First-principles data

SnTiS2Se2 (Imm2, #44)
functional: r2SCAN
density: 4.522 g/cm³
mean distance to the nearest neighbour: 2.515 Å
lattice constant a: 7.162 Å
lattice constant b: 7.535 Å
lattice constant c: 10.58 Å
mean distance from the Ti site to its 6 nearest neighbours: 2.524 Å